Calculated properties

We ran r2SCAN on Ag2CsF7 (Pmc2_1) and found that its formation energy is -1.61 eV/atom.

We ran r2SCAN+U on FeO (R-3m) and found that its formation energy is -1.29 eV/atom. In the lab, FeO (Fm-3m) shows a formation enthalpy of -272 kJ/mol.

When LaBa3Sb3 (R3c) is calculated with r2SCAN, the formation energy is -1.40 eV/atom.

We ran r2SCAN on LiRhTl2 (P4/mmm) and found that its formation energy is -0.10 eV/atom.

We ran r2SCAN+U on Fe2CoO2F4 (P2_1) and found that its formation energy is -2.18 eV/atom.

We ran r2SCAN+rVV10 on Th2BrCl7 (P1) and found that its formation energy is -2.51 eV/atom.

We ran r2SCAN+rVV10 on Pt3Tl2SeS3 (Pm) and found that its formation energy is -0.46 eV/atom.

We ran r2SCAN on Mn13Lu10C18 (I-43m) and found that its formation energy is -0.36 eV/atom.

We ran r2SCAN on Pt5BaSb3 (Cmcm) and found that its formation energy is -0.61 eV/atom.

We ran r2SCAN+rVV10 on Cu2SrS2 (I4/mmm) and found that its formation energy is -1.08 eV/atom.

When Cr2O3F (Cc) is calculated with r2SCAN+U+rVV10, the formation energy is -2.37 eV/atom.

We ran r2SCAN+rVV10 on ilmenite-type MnMgO3 and found that its formation energy is -2.53 eV/atom.

We ran r2SCAN on AlVOs2 (P4/mmm) and found that its formation energy is -0.55 eV/atom.

We ran PBE on Li3F5 (P4_2/m) and found that its formation energy is -2.17 eV/atom.

We ran r2SCAN on Gd2AuGe (Amm2) and found that its formation energy is -0.90 eV/atom.

When CuAc2O4 (I4/mmm) is calculated with HSE06, the formation energy is -2.66 eV/atom.

When ZnAgK2F6 (P4/mmm) is calculated with r2SCAN, the formation energy is -2.42 eV/atom.

We ran r2SCAN on YMn4B4 (P42/nmc) and found that its formation energy is -0.31 eV/atom.

We ran r2SCAN+U+rVV10 on TiMnI5 (P-1) and found that its formation energy is -0.89 eV/atom.

We ran rev-vdW-DF2 on Ca2PoCl2 (R-3m) and found that its formation energy is -2.09 eV/atom.

We ran PBEsol on AgAl5S8 (F-43m) and found that its formation energy is -1.00 eV/atom.

We ran r2SCAN on Ir2Ni2W (C2/m) and found that its formation energy is -0.13 eV/atom.

We ran r2SCAN+U on Mn7La8CaO24 (P-1) and found that its formation energy is -3.05 eV/atom.

When Mg2SiS4 (Fd-3m) is calculated with r2SCAN, the formation energy is -1.19 eV/atom.

We ran PBE on NiSc3C4 (Immm) and found that its formation energy is -0.44 eV/atom.

We ran HSE06 on TlCdO2Cl (P21/m) and found that its formation energy is -0.76 eV/atom.

We ran r2SCAN+rVV10 on Cu2La4O4Se3 (R-3m) and found that its formation energy is -2.66 eV/atom.

When ZnZr (Pm-3m) is calculated with PBE, the formation energy is -0.29 eV/atom.

We ran PBEsol on NaLaReH7 (P-421m) and found that its formation energy is -0.38 eV/atom.

When CdPoO3 (Cc) is calculated with r2SCAN+rVV10, the formation energy is -1.21 eV/atom.

We ran r2SCAN on SnSrBa (P4/nmm) and found that its formation energy is -0.74 eV/atom.

When La3Ni2Pd2Zn4 (Immm) is calculated with r2SCAN, the formation energy is -0.53 eV/atom.